Simulation summary

Pt₃TiTeSe₇ (space group No. 8), two-dimensional structure, 2 layers; r2SCAN+D3(BJ); mean nearest-neighbour distance 2.495 Å; distance between the outermost atomic planes 9.106 Å; average layer-to-layer distance 5.930 Å
Ag2CuAl2 (space group R3m), (11-20) surface, 4.3 Å film; r²SCAN; mean nearest-neighbour distance 2.574 Å; film thickness t from the outermost nuclear positions 2.882 Å; shortest interatomic contact 2.362 Å
(001) MnNi₂ surface (space group No. 141), 16.2 Å film; GGA-PBEsol; mean nearest-neighbour distance 2.451 Å; film thickness t from the outermost nuclear positions 14.38 Å; shortest interatomic contact 2.420 Å
(11-20) CsRbZn₂P₂ surface (space group No. 164), 4.1 Å film; HSE; mean nearest-neighbour distance 2.632 Å; film thickness t from the outermost nuclear positions 4.562 Å; shortest interatomic contact 2.216 Å
(110) Y₂PdGa surface (space group No. 123), 7.4 Å film; r²SCAN; mean nearest-neighbour distance 2.981 Å; film thickness t from the outermost nuclear positions 5.185 Å; shortest interatomic contact 2.811 Å
Ba₃In₂Bi₄, thin (010)-oriented layer, about 7 Å thick (on the ordered crystal's own axes), with Al for the outermost In; GGA-PBEsol; mean nearest-neighbour distance 3.027 Å; distance between the outermost atomic planes 5.071 Å; nearest-neighbour distance from a substitution site to the rest of the slab 2.762 Å
(10-10) Zr₆SnBi₂ surface (space group No. 189), 20.0 Å film; r²SCAN; mean nearest-neighbour distance 2.933 Å; film thickness t from the outermost nuclear positions 18.18 Å; shortest interatomic contact 2.813 Å
Y3Ag2Al (space group P-3m1), (10-10) surface, 4.4 Å film; r²SCAN; mean nearest-neighbour distance 2.927 Å; film thickness t from the outermost nuclear positions 2.900 Å; shortest interatomic contact 2.867 Å
(001) trirutile MgBi₂O₆ surface, 14.7 Å film; HSE; mean nearest-neighbour distance 2.044 Å; film thickness t from the outermost nuclear positions 13.41 Å; shortest interatomic contact 1.945 Å
(11-20) Hf₂TiVN₄ surface (space group No. 166), 4.6 Å film; GGA-PBEsol; mean nearest-neighbour distance 2.073 Å; film thickness t from the outermost nuclear positions 3.038 Å; shortest interatomic contact 1.972 Å
Cd5SSeTe3 (space group Cm), (010) surface, 6.7 Å film; HSE; mean nearest-neighbour distance 2.645 Å; film thickness t from the outermost nuclear positions 5.095 Å; shortest interatomic contact 2.477 Å
MnFe₂PdNi₂, thin (110)-oriented layer, about 7 Å thick (on the ordered crystal's own axes), with V for the outermost Mn; GGA-PBEsol (remark: doubtful); mean nearest-neighbour distance 2.412 Å; distance between the outermost atomic planes 5.799 Å; nearest-neighbour distance from a substitution site to the rest of the slab 2.444 Å
Ni2CuIn2 (space group P3m1), (11-20) surface, 6.3 Å film; r²SCAN; mean nearest-neighbour distance 2.493 Å; film thickness t from the outermost nuclear positions 4.556 Å; shortest interatomic contact 2.445 Å
(010) Mg₂ZrIr₃ surface (space group No. 65), 13.4 Å film; r²SCAN; mean nearest-neighbour distance 2.670 Å; film thickness t from the outermost nuclear positions 11.68 Å; shortest interatomic contact 2.607 Å
MoGaO3 (space group C2/c), (110) surface, 13.4 Å film; r²SCAN (remark: not the ground state); mean nearest-neighbour distance 1.867 Å; film thickness t from the outermost nuclear positions 12.61 Å; shortest interatomic contact 1.786 Å
Fe3Ge (space group Fm-3m), (110) surface, 6.0 Å film; GGA-PBEsol; mean nearest-neighbour distance 2.425 Å; film thickness t from the outermost nuclear positions 4.301 Å; shortest interatomic contact 2.414 Å